First-principles data

| Formula | Symmetry | System | Theory | Remark | Result | observed |
|---|---|---|---|---|---|---|
| (0 1 1)-oriented CeHf$_{7}$O$_{16}$ surface | No. 1 | - | r²SCAN | - | surface energy 1.32 J/m² | - |
| AlN | No. 216 | temperature: 300, grain: 20 | HSE06 | - | lattice thermal conductivity along c at 300 K by the Boltzmann equation in HSE06 313.58 W/(m K) | AlN (P63mc): thermal conductivity = 170 W/(m K) (packaging ceramic) |
| (1 1 0)-oriented chalcopyrite CaGeN$_{2}$ surface | - | - | r²SCAN | - | ionization potential 4.59 eV | - |
| Ta$_{2}$WMo$_{3}$ | No. 99 | - | r²SCAN | - | net magnetic moment 0.00 μB per atom | - |
| AgCu$_{4}$CdSn$_{2}$Te$_{4}$Se$_{4}$ | No. 111 | - | GGA-PBEsol | - | volume 26.2 Å³ per atom | - |
| GaTeBr | No. 62 | - | HSE06+D3 | - | theoretical least direct gap 3.08 eV; density 5.00 g/cm³; energy above competing phases 8 meV/atom | GaTeBr (phase not stated): density = 4.83 g/cm³ |
| (1 0 0)-oriented Zr$_{10}$Ir$_{9}$AuGe$_{2}$Sb$_{8}$ surface | No. 8 | - | r²SCAN+rVV10 | may be polar | surface energy 1.96 J/m² | - |
| BaFe$_{2}$O$_{4}$ | No. 4 | - | r²SCAN+U | - | shear modulus 28 GPa; Young's modulus 74 GPa | - |